At the MACE-MPA-0+D3(BJ) (machine-learned potential) level, a neutral In vacancy in Al2GaInP4 (space group P-42m, #111) (32-atom supercell, referenced to the pure elements) shows a defect formation enthalpy ΔHf of 3.0 eV. At the PET-OMat-S (machine-learned potential) level, N2ScY (space group P4/mmm, #123) shows a V/N of 13 A^3/atom.